Calculated properties

When BaLa2MgO5 (#71) is calculated with r2SCAN, the elastic tensor component C44 is 39.4 GPa, the elastic tensor component C55 is 79.2 GPa and the elastic tensor component C66 is 33.7 GPa. We ran r2SCAN+rVV10 on BaSnOTe (#62) and found that its elastic tensor component C44 is 29.9 GPa, its elastic tensor component C55 is 27.3 GPa and its elastic tensor component C66 is 33.3 GPa.